First-principles data

Within PBE+D3(BJ), neutral S_Se (next to 2 Sn and 1 Zr) in ZrSnS2Se2 (Pm) (24-atom cell, from the pure elements) is found to have a formation energy E_f of -0.30 eV. quartz-type GeO2(0001) (9.6 Å film) was studied in r²SCAN, where its ionization energy equals 8.73 eV. Within GGA-PBE, the (111) surface of Ni3Si (Pm-3m) (6.1 Å film) is found to have a surface formation energy of 1.84 J/m2. Within GGA-PBE, wurtzite BN is found to have an enthalpy of formation of -1.16 eV/atom. Measurements on it find a formation enthalpy of -262 kJ/mol, or -1.36 eV/atom (w-BN (wurtzitic), 298 K, derived from measured w-BN to h-BN transformation enthalpy, differential scanning calorimetry).